Simulation summary

| Crystal | System | Functional | Remark | Result |
|---|---|---|---|---|
| O_i defect in amorphous In-Ga-Zn oxide, cation ratio In:Ga:Zn = 5:1:6 | at a site where it rests at charge 0 as a peroxide ion, with O bonded to In at 2.20 Å, In at 2.28 Å, In at 2.55 Å, and O bonded to In at 2.23 Å, In at 2.28 Å, Zn at 2.40 Å | HSE06 (relaxed in HSE06) | a learned potential made the glass; not checked against measurements, and a related check on crystals missed; the RPA puts such levels lower in energy; one site in one model; includes a lasting rearrangement of the glass | transition level (0/-2) below E<sub>c</sub> 0.73 eV |
| the reaction RhCl(CO)2* → Rh(CO)2* + Cl* on Rh(111) precovered with 6.0 H per nm² | 1.01 nm² cell | RPBE//rev-vdW-DF2 | - | activation barrier relative to the adsorbed reactant 0.22 eV; transition-state energy relative to the gas-phase reactant -1.46 eV; ΔE<sub>TS</sub> relative to the clean surface (gas-phase reference for both) 0.27 eV |
| amorphous HfO2 with 6.7 OH per nm² | reaction O-H* + PH2(tBu) → O-PH(tBu)* + H2 (PH2(tBu) = (tert-butyl)phosphine), 1.19 nm² cell | r2SCAN+rVV10 | not checked against measurements; one patch of a glass that a learned potential made | reaction energy including product desorption, relative to the separated reactants, with the surface annealed -0.50 eV |
| bond cleavage in adsorbed SiCl<sub>3</sub>N(C(CH<sub>3</sub>)(NCH(CH<sub>3</sub>)<sub>2</sub>))(CH(CH<sub>3</sub>)<sub>2</sub>) yielding the adsorbates SiCl<sub>2</sub>N(C(CH<sub>3</sub>)(NCH(CH<sub>3</sub>)<sub>2</sub>))(CH(CH<sub>3</sub>)<sub>2</sub>) and Cl on NiSi(111) with mixed Ni/Si termination | - | r2SCAN+rVV10//rev-vdW-DF2 | the same calculation in rev-vdW-DF2 missed its lab check; a lower, chelated state may have been missed | activation barrier relative to the adsorbed reactant 0.56 eV |
| amorphous SiO<sub>2</sub> film surface with an areal OH density of 4.1/nm² | reaction [C4H10O3P]* + Ru(chd)(CO)3 → [C4H10O3P]Ru(chd)(CO)2* + CO (Ru(chd)(CO)3 = tricarbonyl(1,3-cyclohexadiene)ruthenium) at a full inhibitor layer of butylphosphonic acid (bound by BuPO3H2 + OH* → PC4H10O3* + H2O; 3.4 per nm²), less one molecule per cell,, at a gas pressure of 10 Pa, in a 1.45 nm² simulation cell | transition-state theory on ωB97M-V//r2SCAN+rVV10 | not checked against measurements; no saddle was found; one patch of a glass that a learned potential made; the products lie above the transition state; the slab has a lower form; with estimated vibrations | log10 of the reaction probability per impingement at T = 250 °C -8.6 |
| SiO<sub>2</sub> film on the Si(110) substrate | O atom (bonded to 2 Si at 1.61 Å with an angle of 152°; 2.2 Å from the defect's centre; 2.2 Å into the amorphous SiO2 from the interface) at an O vacancy (charge 0; 0.2 Å into the amorphous SiO2 from the interface) in a stack | PBEsol ΔSCF on HSE06 geometries | atoms' shifts narrowly missed their lab check; one small model of the interface | O 1s chemical shift from the average binding energy in the bulk-like region of the amorphous SiO<sub>2</sub> in the absence of the defect -0.35 eV; O 1s initial-state shift with respect to the average binding energy in the interior of the amorphous SiO<sub>2</sub> without the defect 0.18 eV; core-hole screening part of the oxygen 1s XPS peak shift from the mean position inside the defect-free amorphous SiO<sub>2</sub> layer -0.53 eV |
| non-polar orthorhombic (Pbcn) HfO2 with Zr on 25% of the cation sites, with the dopants filling adjacent cation planes in turn, normal to the polar phase's c axis | σ = 0, Hf<sub>24</sub>Zr<sub>8</sub>O<sub>64</sub> supercell | r2SCAN+rVV10 | - | effective coordination number (ECN) of Zr 5.8; mean bond distance of Zr to its bonded neighbours 2.095 Å; effective coordination number (ECN) of Hf 5.9; mean bond distance of Hf to its bonded neighbours 2.082 Å; effective coordination number (ECN) of O 2.9; mean bond distance of O to its bonded neighbours 2.085 Å |
| polar Pca2₁ phase of HfO<sub>2</sub> with 3.12 cat.% Mg and compensating vacancies on 1.56% of O sites | (111) film, -1% biaxial strain, Hf<sub>31</sub>MgO<sub>63</sub> SQS cell, homogeneous polarization switching via Pbcm with O crossing the cation planes | r2SCAN+rVV10 | - | volume per cation at the transition state 32.26 Å^3; computed E<sub>gap</sub> (at the transition state) 3.98 eV |
| amorphous TiO2 with 4.1 OH per nm² | reaction C4H9S* + H2O → BuSH + OH* at a full inhibitor layer of butanethiol (bound by BuSH + OH* → C4H9S* + H2O; 2.7 per nm²), 1.46 nm² cell, gas at 10 Pa | transition-state theory on rev-vdW-DF2//r2SCAN+rVV10 | r2SCAN+rVV10 missed its lab check on layers' densities and losses; one patch of a glass that a learned potential made; the loss may only thin the layer | lg(r<sub>net</sub> / s⁻¹) per site, competing pathways excluded, T = 150 °C 3.0; lg(r<sub>net</sub> / s⁻¹) per site, competing pathways excluded, T = 250 °C 2.6; lg(r<sub>net</sub> / s⁻¹) per site, competing pathways excluded, T = 350 °C 2.4; lg(r<sub>net</sub> / s⁻¹) per site, competing pathways excluded, T = 450 °C 2.2 |
| low-density non-crystalline InGaZnO<sub>4</sub> (mass density 5.24 g/cm³) | O atom (bonded to 1 In and 2 Ga; 3.28 Å from the defect) at interstitial H (charge -1; as a hydroxyl; nearest metals Ga at 2.5 Å, In at 2.6 Å, In at 2.9 Å, Ga at 2.9 Å and In at 3.0 Å) | LAK on r2SCAN geometries | such values missed their lab check; a learned potential made the glass; metals trap two of the electrons, and in HSE06 such forms are almost never as stable as charge +1; includes a lasting rearrangement of the glass | electric quadrupole coupling constant C_Q of the O-17 nucleus 4.62 MHz |
| In-Ga-Zn oxide (amorphous, 3:2:1 metal atomic ratio) | H atom (of a hydroxyl; nearest O at 0.985 and 1.79 Å; its O has In at 2.09 Å (which has 5 O), In at 2.19 Å (6 O)) at interstitial H (charge +1; as a hydroxyl; nearest metals In at 2.5 Å, In at 2.7 Å, In at 2.7 Å, In at 2.9 Å and Ga at 2.9 Å) | HSE06 on r2SCAN geometries | such values missed their lab check, which had only other elements; a learned potential made the glass | ²H QCC (C_Q) 0.235 MHz; asymmetry parameter η of the electric field gradient tensor 0.05 |
| cleavage of the NiBr–Br bond in gas-phase NiBr<sub>2</sub> | - | PBE0-D3(BJ)//ωB97X-D3(BJ) | not checked against measurements | BDE at 0 K 3.28 eV |
| the aqueous cleavage of the Si-Si bond of Si(OH)3-SiH3 (a cluster model of silicon) by OH⁻ with N(CH3)4⁺ | 3 further explicit waters, etchant at 1 mol/L, its parts already together, associative path | ωB97M-V/SMD//B3LYP-D4 | this method missed its lab check | ΔG‡(25 °C, largest rise from reactants or any earlier minimum) 49.9 kJ/mol; log₁₀(k<sub>TST</sub>/s⁻¹) per bond (25 °C, [preassociated etchant] = 1 M) 4.1 |
| gas-phase reaction MoOF4 + SiH(OSiH3)3 → MoH(O)F3 + SiF(OSiH3)3 | second reactant: a molecular model of a hydride; surface modeled: silica | ωB97M-V//ωB97X-D3(BJ) (ωB97X-V for some structures) | - | κ<sub>Eck</sub> at 100 °C for the highest-lying TS 1; κ<sub>Eck</sub> at 200 °C for the highest-lying TS 1; κ<sub>Eck</sub> at 300 °C for the highest-lying TS 1; κ<sub>Eck</sub> at 400 °C for the highest-lying TS 1 |
| trimethylchlorosilane (TMCS) adsorbed on clean Cu(100) | 0.99 intact molecules per nm² | vdW-DF2 | the same calculation in r2SCAN+rVV10 missed its lab check | adsorbate binding energy E<sub>b</sub> (more negative = stronger binding) -0.41 eV |
| hydroxylated (0001) surface of α-Al<sub>2</sub>O<sub>3</sub> (15.3 bridging OH per nm²) after OH-to-Br exchange of 0.7 per nm² | reaction OH(surface) + 1/2 Br2(g) → Br(surface) + 1/2 O2(g) + 1/2 H2(g), lateral cell area of 1.37 nm² | RPBE//r2SCAN+rVV10 | not checked against measurements | average reaction energy from zero to this coverage 2.19 eV |